We ran HSE06 on r2SCAN geometries on an O atom (bonded to 1 In and 3 Zn; 2.98 Å from the defect) at an O vacancy (charge +2; the missing O was bonded to 1 Ga and 2 Zn; nearest metals Zn at 2.0 Å, Zn at 2.0 Å, Ga at 2.6 Å, Ga at 2.9 Å and In at 3.7 Å) in amorphous InGaZnO4 (remark: such values missed their lab check; a learned potential made the glass; includes a lasting rearrangement of the glass) and found that its C_Q (e²qQ/h) of ¹⁷O is -3.14 MHz.